First-principles data

AgSbH4F2 in I4/mmm / r²SCAN (remark: doubtful: the cell and its end members may not have kept one structure) / AgSbF6–AgSbH6 mixing energy (Fm-3m endmembers as reference) -3.505 meV atom⁻¹